Simulation summary

## amorphous In-Ga-Zn oxide (In:Ga:Zn = 1:4:1), In atom (bonded to 5 O; 3.89 Å from the defect) at an O vacancy holding one H (charge +1; as H on metal; the missing O was bonded to 1 In and 2 Ga; nearest metals Ga at 2.0 Å, In at 2.1 Å, Ga at 2.2 Å, Ga at 3.1 Å and In at 3.6 Å)
HSE06 on r2SCAN geometries results
remark: such values missed their lab check, which had only other elements; a learned potential made the glass
C_Q(¹¹⁵In): -202 MHz

## gaseous ZnCl(NH2), name: amidochlorozinc
G0W0@ωB97X-D3(BJ)//ωB97X-D3(BJ) results
binding energy of the occupied level numbered 1 from the HOMO, degenerate sets counted once: 9.9 eV